formula; space group; functional; formation energy [eV per atom]
Mg₃Nb₂O₈; C2/m; MACE-MPA-0+D3(BJ) (machine-learned potential); -2.84
Ga₄B₃N₇; R3m; DFT-PBEsol; -0.53